Computed values

According to r²SCAN+U+rVV10, LaNiO2 [P4/mmm] has a magnetic moment of 0.00 μB/atom.
At the DFT-PBE level, Ba3ZrTe5 [P63/mcm, No. 193] shows a magnetic moment of 0.00 μB/atom.
According to r²SCAN+rVV10, Cs2AuAs [Cmcm, No. 63] has a magnetic moment of 0.00 μB/atom.
According to DFT-r2SCAN, schafarzikite-type NiSb2O4 has a magnetic moment of 0.00 μB/atom.
At the r²SCAN+rVV10 level, TlBiSe2 (thallium bismuth selenide) [P63/mmc, No. 194] shows a magnetic moment of 0.00 μB/atom.
According to DFT-r2SCAN, RbPbO2 [R-3m, No. 166] has a magnetic moment of 0.07 μB/atom.
According to DFT-r2SCAN, LaRhZn2 [Cmcm, No. 63] has a magnetic moment of 0.00 μB/atom.
According to r²SCAN+rVV10, AgPbSF [Cmme, No. 67] has a magnetic moment of 0.00 μB/atom.
According to DFT-r2SCAN, Sr2(HF2)F5 [P-3m1, No. 164] has a magnetic moment of 0.00 μB/atom.
According to DFT-r2SCAN, LuGa2 [Imma] has a magnetic moment of 0.00 μB/atom.
At the DFT-r2SCAN level, KAg3Bi2O6 [C2, No. 5] shows a magnetic moment of 0.00 μB/atom.
At the DFT-r2SCAN level, KYbLuF6 [P-6] shows a magnetic moment of 0.00 μB/atom.
At the r²SCAN+U level, KMnSbO4 [P4/nmm, No. 129] shows a magnetic moment of 0.00 μB/atom.
At the DFT-r2SCAN level, La2Hf4O11 [C2, No. 5] shows a magnetic moment of 0.00 μB/atom.
At the r²SCAN+U level, Mo7(PO4)2(P2O7)5 [C2/m, No. 12] (remark: the magnetic order is undecided) shows a magnetic moment of 0.10 μB/atom.
At the DFT-r2SCAN level, ThFe12 [P6/mmm] shows a magnetic moment of 2.36 μB/atom.